Computed values

Task: estimate the HSE06, with the vacuum from r2SCAN+rVV10 result for a (0001) slab of Cs2Mg(CO3)2 in #166.
Answer: ionization energy (HSE06) 3.84 eV and electron affinity χ of the lowest-energy surface calculated with HSE06 -2.17 eV

Task: estimate the HSE06, with the vacuum from r2SCAN+rVV10 result for a (010) slab of Hg2SeS3O14 in #7.
Answer: ionization energy (HSE06) 9.67 eV and electron affinity (EA) from the HSE06 hybrid functional 5.65 eV

Q: What does HSE06, with the vacuum from r2SCAN+rVV10 give for a (10-10) slab of NaBaBi in #189?
A: The ionization energy (HSE06) is 2.82 eV and the electron affinity (EA) from the HSE06 hybrid functional is 1.92 eV.

Task: estimate the HSE06, with the vacuum from r2SCAN+rVV10 result for the (10-10) surface of ZnInIO6 in P321.
Answer: ionization energy (HSE06) 9.41 eV and electron affinity χ of the lowest-energy surface calculated with HSE06 6.13 eV

Q: What does HSE06, with the vacuum from r2SCAN+rVV10 give for a (201) slab of CdCl2 in #12 (against: Si)?
A: The ionization energy (HSE06) is 9.35 eV and the electron affinity (EA) from the HSE06 hybrid functional is 4.94 eV.

Task: estimate the HSE06, with the vacuum from r2SCAN+rVV10 result for a (110) slab of ZnIn2Te2O10 in #136.
Answer: ionization energy (HSE06) 9.57 eV and electron affinity χ of the lowest-energy surface calculated with HSE06 6.92 eV

Q: What does HSE06, with the vacuum from r2SCAN+rVV10 give for a (001) slab of Tl2Cu2GeS4 in #72?
A: The ionization energy (HSE06) is 4.22 eV and the electron affinity χ of the lowest-energy surface calculated with HSE06 is 2.84 eV.

Q: What does HSE06, with the vacuum from r2SCAN+rVV10 give for a (0001) slab of ordered AlTe0.5Se0.5 in #164?
A: The ionization energy (HSE06) is 5.12 eV and the electron affinity χ of the lowest-energy surface calculated with HSE06 is 3.64 eV.

Task: estimate the HSE06, with the vacuum from r2SCAN+rVV10 result for a (001) slab of CaBiO2Cl in #11.
Answer: ionization energy (HSE06) 7.04 eV and electron affinity (EA) from the HSE06 hybrid functional 2.44 eV

Q: What does HSE06, with the vacuum from r2SCAN+rVV10 give for the (101) surface of PbHfF8 in I-4m2?
A: The ionization energy (HSE06) is 11.93 eV and the electron affinity (EA) from the HSE06 hybrid functional is 7.47 eV.

Q: What does HSE06, with the vacuum from r2SCAN+rVV10 give for a (100) slab of beta-PbO?
A: The ionization energy (HSE06) is 5.19 eV and the electron affinity χ of the lowest-energy surface calculated with HSE06 is 2.25 eV.

Q: What does HSE06, with the vacuum from r2SCAN+rVV10 give for a (0001) slab of ilmenite-type MgSnO3?
A: The ionization energy (HSE06) is 6.92 eV and the electron affinity (EA) from the HSE06 hybrid functional is 2.35 eV.

Task: estimate the HSE06, with the vacuum from r2SCAN+rVV10 result for a (10-10) slab of cinnabar-type HgTe.
Answer: ionization energy (HSE06) 5.14 eV and electron affinity (EA) from the HSE06 hybrid functional 4.09 eV
Measurements on HgTe (F-43m) find an ionisation energy of 5.5 eV (photoelectric threshold) and an electron affinity of 5.5 eV.

Task: estimate the HSE06, with the vacuum from r2SCAN+rVV10 result for a (0001) slab of PbAsO3Cl in #147.
Answer: ionization energy (HSE06) 7.56 eV and electron affinity χ of the lowest-energy surface calculated with HSE06 3.79 eV

Q: What does HSE06, with the vacuum from r2SCAN+rVV10 give for a (0001) slab of ThBeAsN in #166?
A: The ionization energy (HSE06) is 5.48 eV and the electron affinity χ of the lowest-energy surface calculated with HSE06 is 3.94 eV.

Task: estimate the HSE06, with the vacuum from r2SCAN+rVV10 result for a (001) slab of Tl6Se2IBr in #31.
Answer: ionization energy (HSE06) 4.34 eV and electron affinity χ of the lowest-energy surface calculated with HSE06 3.14 eV

Q: What does HSE06, with the vacuum from r2SCAN+rVV10 give for a (0001) slab of ScOI in #166?
A: The ionization energy (HSE06) is 5.54 eV and the electron affinity χ of the lowest-energy surface calculated with HSE06 is 3.36 eV.

Q: What does HSE06, with the vacuum from r2SCAN+rVV10 give for a (110) slab of chalcopyrite CuAlSe2?
A: The ionization energy (HSE06) is 5.97 eV and the electron affinity χ of the lowest-energy surface calculated with HSE06 is 3.64 eV.

Task: estimate the HSE06, with the vacuum from r2SCAN+rVV10 result for the (100) surface of CdTh(AsO4)2 in I-4m2.
Answer: ionization energy (HSE06) 8.88 eV and electron affinity (EA) from the HSE06 hybrid functional 3.75 eV

Q: What does HSE06, with the vacuum from r2SCAN+rVV10 give for the (20-1) surface of monoclinic SiAs in C2/m?
A: The ionization energy (HSE06) is 4.94 eV and the electron affinity χ of the lowest-energy surface calculated with HSE06 is 3.78 eV.

Task: estimate the HSE06, with the vacuum from r2SCAN+rVV10 result for a (0001) slab of RbNa2Ag3Sb2 in #166.
Answer: ionization energy (HSE06) 2.88 eV and electron affinity (EA) from the HSE06 hybrid functional 1.89 eV

Task: estimate the HSE06, with the vacuum from r2SCAN+rVV10 result for a (010) slab of TlGeON in #29.
Answer: ionization energy (HSE06) 5.53 eV and electron affinity χ of the lowest-energy surface calculated with HSE06 2.06 eV

Q: What does HSE06, with the vacuum from r2SCAN+rVV10 give for the (001) surface of ThNBr in P4/nmm?
A: The ionization energy (HSE06) is 6.49 eV and the electron affinity χ of the lowest-energy surface calculated with HSE06 is 2.97 eV.

Q: What does HSE06, with the vacuum from r2SCAN+rVV10 give for a (110) slab of B3 BeTe?
A: The ionization energy (HSE06) is 5.66 eV and the electron affinity (EA) from the HSE06 hybrid functional is 2.99 eV.